Computed values

## Pb3O(BO3)F (space group Pbcm)
r2SCAN+rVV10 results
m_e*: 0.74 m_e

## Si2HI (space group P21)
r2SCAN+rVV10 shifted to the HSE06 gap results
refractive index at 589 nm at 6° to the c axis: 2.48
index of refraction at 589 nm approximately perpendicular to the bc-plane: 2.57
n (E ∥ b, λ = 589 nm): 2.65

## NiY2RaO5 (space group Immm)
r2SCAN+U results
unsigned on-site spin magnetic moment (Ni, w/ SOC): 1.61 Bohr magnetons

## C16H16O14U (space group P-1)
r2SCAN+rVV10 results
K_0: 23 GPa

## C24H10Cl4N2 (space group C2/c)
r2SCAN+rVV10 results
energy above the ground-state hull: 323 meV per atom
cohesive energy E_c: 5.53 eV atom⁻¹
mass per unit volume: 1.68 g/cc

## V2CrO5 (space group Cc)
r2SCAN+U results
energy above the ground-state hull: 0.0 meV per atom
mass per unit volume: 4.78 g/cc

## Ir3Mg3Si8 (space group F-43m)
r²SCAN results
modulus of rigidity: 60.8 GPa
Young's modulus E: 159 GPa
Poisson's ratio: 0.31
mass per unit volume: 6.39 g/cc
inverse volume compressibility: 139 GPa
universal anisotropy: 0.12

## Cu2Nb3 (space group I4/mmm)
r²SCAN results
d_NN(Cu–Cu): 2.62 angstrom
nearest-neighbour Nb–Cu distance: 2.68 angstrom
d_NN(Nb–Nb): 2.80 angstrom

## Ni2MgLa2 (space group P4/mbm)
r²SCAN results
σ_abs/V for a small spherical nanoparticle in water at λ = 400–700 nm: 18 μm²/μm³
σ_abs/V for a small spherical nanoparticle in water at λ = 700–1350 nm: 4.5 μm²/μm³

## YZrPd6 (space group P4/mmm)
r²SCAN results
imaginary dielectric function ε_2 (interband only) at 0.5 eV: 2.2
imaginary dielectric function ε_2 (interband only) at 0.75 eV: 1.5
imaginary dielectric function ε_2 (interband only) at 1 eV: 6.7
imaginary dielectric function ε_2 (interband only) at 1.25 eV: 2.7
imaginary dielectric function ε_2 (interband only) at 1.5 eV: 8.4
imaginary dielectric function ε_2 (interband only) at 2 eV: 33

## Ag3Pt (space group C2/m)
r²SCAN results
n(Pt 5d) per atom summed over filled states: 9.3
band center ε_5d − E_F of occupied Pt states: -2.38 eV
n(Ag 4d) per atom summed over filled states: 9.9
band center ε_4d − E_F of occupied Ag states: -4.66 eV

## Sb2Se (space group C2/m), 121Sb Mössbauer resonance
r2SCAN+rVV10 results
mean isomer shift δ with respect to InSb: -3.48 mm/s

## CuNiTiSc (space group F-43m)
r²SCAN results
nearest-neighbour Sc–Cu distance: 2.69 angstrom
nearest-neighbour Sc–Ni distance: 2.69 angstrom
nearest-neighbour Ti–Ni distance: 2.69 angstrom

## Al10Ru2Mg (space group Cmcm)
r²SCAN results
average Bader charge of Mg: 1.63 e
average Bader charge of Ru: -5.61 e
average Bader charge of Al: 0.96 e

## Sr2CuGa3 (space group Fmmm)
r²SCAN results
net spin moment: 0.0 Bohr magnetons per atom

## RhNi2P (space group Cmcm)
r²SCAN results
worst-axis resistivity scaling figure of merit ρ_0 × λ: 15.4 ×10⁻¹⁶ Ω m²